Computed values

amorphous BYO3 on a GaN substrate by dielectric-dependent PBE0 (remark: a learned potential made the glass) => computed insulator gap 7.20 eV
Ruddlesden-Popper SrLa2Al2O7 (I4/mmm) by DFT (r2SCAN) => bulk modulus 177 GPa [lab value: bulk modulus = 137 GPa]